{"formula": "first intermediate in the aqueous cleavage of the Si-Ge bond of SiH(GeH3)2-GeH3 (a cluster model of SiGe) by F⁻", "case": "3 further explicit waters, etchant at 1 mol/L, associative path; at this point: adduct", "xc": "B3LYP-D4/C-PCM", "Si-Ge distance (bond to the leaving group) [Å]": 2.394, "Si-F distance (new bond) [Å]": 1.931, "angle between the new bond and the bond to the leaving group [degrees]": 90}
{"formula": "second transition state in the aqueous oxidation of the Si-Ge bond of SiH(GeH3)2-GeH3 (a cluster model of SiGe) by peracetic acid", "case": "3 further explicit waters, etchant at 1 mol/L, multistep oxidation; at this point: Ge-O forms, Si-Ge breaks, O-O breaks and 2 H transfers", "xc": "B3LYP-D4/C-PCM", "Si-Ge distance (bond to the leaving group) [Å]": 2.484, "magnitude of the imaginary frequency [cm-1]": 489}
{"formula": "first intermediate on the reaction path for Si–Ge cleavage by OH⁻(aq) in SiGe modeled as the SiH2(GeH3)-GeH3 cluster", "case": "3 further explicit waters, etchant at 1 mol/L, associative path; at this point: adduct", "xc": "B3LYP-D4/C-PCM", "Si-Ge distance (bond to the leaving group) [Å]": 2.681, "Si-O distance (new bond) [Å]": 1.817, "angle between the new bond and the bond to the leaving group [degrees]": 179}
{"formula": "TS2 for Si–Ge cleavage in SiH(OH)2-GeH3 (SiGe cluster model) by F⁻ in water", "case": "3 further explicit waters, etchant at 1 mol/L, associative path; at this point: Si-Ge breaks", "xc": "B3LYP-D4/C-PCM", "Si-Ge distance (bond to the leaving group) [Å]": 2.997, "magnitude of the imaginary frequency [cm-1]": 102}
{"formula": "second activated complex formed as water breaks the Si–Ge bond of SiF3-GeH3 (a cluster mimicking SiGe) in an aqueous medium", "case": "3 further explicit waters, in pure water, associative path; at this point: Si-Ge breaks and 2 H transfers", "xc": "B3LYP-D4/C-PCM", "Si-Ge distance (bond to the leaving group) [Å]": 3.268, "magnitude of the imaginary frequency [cm-1]": 151}
{"formula": "second intermediate in the aqueous oxidation of the Si-Ge bond of SiH(GeH3)(OH)-GeH3 (a cluster model of SiGe) by H2O2", "case": "3 further explicit waters, etchant at 1 mol/L, multistep oxidation; at this point: adduct", "xc": "B3LYP-D4/C-PCM", "Si-Ge distance (bond to the leaving group) [Å]": 2.394}
{"formula": "first intermediate on the reaction path for Si–Ge cleavage by HF2⁻(aq) in SiGe modeled as the Si(GeH3)2F-GeH3 cluster", "case": "3 further explicit waters, etchant at 1 mol/L, associative path; at this point: adduct", "xc": "B3LYP-D4/C-PCM", "Si-Ge distance (bond to the leaving group) [Å]": 2.397}
{"formula": "the third transition state in the aqueous cleavage of the Si-Ge bond of Si(GeH3)(OH)2-GeH3 (a cluster model of SiGe) by NH2O⁻", "case": "3 further explicit waters, etchant at 1 mol/L, associative path; at this point: H transfer", "xc": "B3LYP-D4/C-PCM", "Si-Ge distance (bond to the leaving group) [Å]": 4.201, "magnitude of the imaginary frequency [cm-1]": 1377}
{"formula": "second transition state in the aqueous oxidation of the Si-Ge bond of SiH-Ge at a corner of a ten-atom cage cut from silicon and capped with H, as on a (111) face, with Si elsewhere (a cluster model of SiGe) by HO2⁻", "case": "3 further explicit waters, etchant at 1 mol/L, multistep oxidation; at this point: Ge-O forms, Si-Ge breaks and O-O breaks", "xc": "B3LYP-D4/C-PCM", "Si-Ge distance (bond to the leaving group) [Å]": 2.870, "magnitude of the imaginary frequency [cm-1]": 441}
{"formula": "the third intermediate in the aqueous cleavage of the Si-Ge bond of SiH(OH)2-GeH3 (a cluster model of SiGe) by water", "case": "3 further explicit waters, in pure water, associative path; at this point: with the bond broken and a new group on the center", "xc": "B3LYP-D4/C-PCM", "Si-Ge distance (bond to the leaving group) [Å]": 4.492}
{"formula": "second TS in the Si-Ge bond-breaking reaction of the SiGe model cluster Si(GeH3)2(OH)-GeH3 with HF2⁻(aq)", "case": "3 further explicit waters, etchant at 1 mol/L, associative path; at this point: Si-Ge breaks", "xc": "B3LYP-D4/C-PCM", "Si-Ge distance (bond to the leaving group) [Å]": 3.543, "magnitude of the imaginary frequency [cm-1]": 46}
{"formula": "first transition state (TS1) for OH⁻ attack on Si(GeH3)3-GeH3 (a cluster representing SiGe) leading to Si–Ge bond rupture in water", "case": "3 further explicit waters, etchant at 1 mol/L, associative path; at this point: Si-O forms", "xc": "B3LYP-D4/C-PCM", "Si-Ge distance (bond to the leaving group) [Å]": 2.468, "magnitude of the imaginary frequency [cm-1]": 125, "Si-O distance (forming bond) [Å]": 2.312, "angle between the forming bond and the bond to the leaving group [degrees]": 180}
{"formula": "TS3 structure on the aqueous-phase pathway for Si–Ge scission of Si(GeH3)3-GeH3 (a molecular model of SiGe) by the HF2⁻ anion", "case": "3 further explicit waters, etchant at 1 mol/L, associative path; at this point: H transfer", "xc": "B3LYP-D4/C-PCM", "Si-Ge distance (bond to the leaving group) [Å]": 3.915, "magnitude of the imaginary frequency [cm-1]": 754}
{"formula": "the first transition state in the aqueous cleavage of the Si-Ge bond of Si(OSiH3)2(GeH3)-GeH3 (a cluster model of SiGe under its native oxide) by F⁻", "case": "3 further explicit waters, etchant at 1 mol/L, associative path; at this point: Si-F forms", "xc": "B3LYP-D4/C-PCM", "Si-Ge distance (bond to the leaving group) [Å]": 2.387, "magnitude of the imaginary frequency [cm-1]": 58, "Si-F distance (forming bond) [Å]": 2.176, "angle between the forming bond and the bond to the leaving group [degrees]": 80}
{"formula": "third transition state in the aqueous cleavage of the Si-Ge bond of Si(GeH3)(OH)2-GeH3 (a cluster model of SiGe) by HF with acetic acid", "case": "3 further explicit waters, etchant at 1 mol/L, its parts already together, associative path; at this point: 2 H transfers", "xc": "B3LYP-D4/C-PCM", "Si-Ge distance (bond to the leaving group) [Å]": 4.491, "magnitude of the imaginary frequency [cm-1]": 692}
{"formula": "TS3 for Si–Ge cleavage by H3PO4 in the SiGe cluster model Si(GeH3)(OH)2-GeH3 in aqueous solution", "case": "3 further explicit waters, etchant at 1 mol/L, associative path; at this point: H transfer", "xc": "B3LYP-D4/C-PCM", "Si-Ge distance (bond to the leaving group) [Å]": 4.243, "magnitude of the imaginary frequency [cm-1]": 854}